First-principles data

crystal, case, method, remark, result
Mo(NH2)Br2(a) + H(a) → Mo(NH2)Br(a) + HBr(a) step on a β-Mo2N(001) slab with both Mo and N in the terminating layer, -, RPBE//rev-vdW-DF2, "close to its periodic image, so may depend on the cell's size; no saddle, and the path may rise further", "top of the proposed energy profile, referenced to the individually adsorbed reactants 2.14 eV"
the gas-phase dissociative ionization e⁻ + AlMe2(nPr) → AlMe2 + nPr⁺ (rearranged) + 2 e⁻, -, r²SCAN-D4//ωB97X-D3(BJ), not checked against measurements, "Eth (thermochemical, 0 K) 10.26 eV"
ethylcyclopentadiene dehydrogenation (EtCpH* → EtCp* + H*) on Rh(111), EtCpH: 1-ethylcyclopentadiene, RPBE//rev-vdW-DF2, not checked against measurements, ΔE_rxn (species adsorbed separately) -0.53 eV
bare wurtzite ZnO(10-10), "ordered monolayer of the phosphonic acid C8H19O3P (R-PO(OH)2 → RPO3H* + H*, R = octyl, H* on a surface anion), 3.98 molecules per nm², 2 per cell", BEEF-vdW on rev-vdW-DF2 geometries, "this kind of calculation missed its lab check; such changes were mostly too negative; a proton has passed between the heads, so the equation gives their average form", "work function change upon coating (vacuum level shift, no band bending) -0.15 eV"